First-principles data

crystal & symmetry & functional & remark & bulk modulus B$_{0}$ [GPa] \\
\hline
SrLuCuSe$_{2}$S & Cmc2$_{1}$, orthorhombic & PET-OMAD-S (machine-learned potential) & - & 51 \\
ordered YSe$_{0.75}$S$_{0.25}$ & Pm$\bar{3}$m, cubic & DFT (LDA) & - & 99 \\
Ti$_{2}$MoNi & P4/mmm, tetragonal & PET-OMat-S (machine-learned potential) & - & 157 \\
ordered Rb$_{1.25}$K$_{0.75}$S & Pm, monoclinic & PET-MAD-S 1.6 (machine-learned potential) & - & 18 \\
Ba$_{2}$AuAs & R3m, rhombohedral & DFT-PBEsol & - & 28 \\
MgY$_{2}$Ag & Fm$\bar{3}$m, cubic & DFT-HSE06 & - & 52 \\
TiRu$_{3}$C & Pm$\bar{3}$m, cubic & DFT-HSE06 & - & 309 \\
ScCu$_{4}$In & F$\bar{4}$3m, cubic & DFT-PBEsol & - & 130 \\
Mg$_{6}$InSn & P4/mmm, tetragonal & DFT-PBEsol & - & 44 \\
RbNaIn2Si2 & P4mm & PET-MAD-S 1.6 (machine-learned potential) & - & 23 \\
ordered In$_{0.25}$Al$_{0.75}$P$_{0.5}$Sb$_{0.25}$As$_{0.25}$ & Amm2, orthorhombic & DFT (LDA) & - & 70 \\
InGaTlSb$_{3}$ & Cc, monoclinic & DFT-PBEsol & - & 43 \\
Pd$_{7}$Co & Fm$\bar{3}$m, cubic & DFT-PBEsol & - & 204 \\
Mo$_{8}$CuAg & P$\bar{1}$, triclinic & DFT-PBEsol & - & 241 \\
ordered In$_{2.5}$Ga$_{0.5}$P$_{2}$Bi & P3m1, trigonal & PET-MAD-S 1.6 (machine-learned potential) & - & 53 \\
Ba2CrTeO6 & Fm-3m, #225 & DFT-PBEsol & doubtful & 148 \\
NiRu$_{3}$Cu$_{8}$ & P$\bar{3}$m1, trigonal & DFT-PBEsol & - & 212 \\
Ag2ZrP2 & P-3m1 & DFT-HSE06 & - & 106 \\
Al$_{2}$GeSe & I$\bar{4}$2d, tetragonal & SevenNet-0 (machine-learned potential) & - & 48 \\
V$_{2}$RhGa & P4/mmm, tetragonal & MACE-MPA-0 (machine-learned potential) & doubtful: the cell is unstable against strain in DFT & 165 \\
Pd$_{3}$Cu$_{2}$Ag & P$\bar{3}$m1, trigonal & DFT-PBEsol & - & 172 \\
ordered Hf$_{0.75}$Zr$_{0.25}$N & P4/mmm, tetragonal & DFT-PBEsol & - & 281 \\
Ca2RuGa3 & R-3m & PET-OMat-S (machine-learned potential) & - & 71 \\
ZrVW$_{4}$ & F$\bar{4}$3m, cubic & PET-OMAD-S (machine-learned potential) & - & 224 \\
La$_{2}$CCl$_{2}$ & P$\bar{3}$m1, trigonal & r2SCAN+D3(BJ) & - & 34 \\
WMo$_{2}$Ni & I4/mmm, tetragonal & PET-OMat-S (machine-learned potential) & - & 238 \\
Sr$_{2}$CaSe$_{3}$ & P$\bar{3}$m1, trigonal & SOGGA & - & 48 \\
Mo$_{3}$AlGa$_{2}$Sb$_{3}$ & Fmm2, orthorhombic & MACE-MPA-0 (machine-learned potential) & - & 142 \\
NaLaOsH$_{6}$ & F$\bar{4}$3m, cubic & PBEsol+D3(BJ) & - & 69 \\
InAl$_{2}$AsBi$_{2}$ & P3m1, trigonal & DFT-PBEsol & - & 46 \\
TaCu2Al3 & P4/mmm & DFT-PBEsol & - & 144 \\
YPtNi & Imma & MACE-MPA-0 (machine-learned potential) & - & 133 \\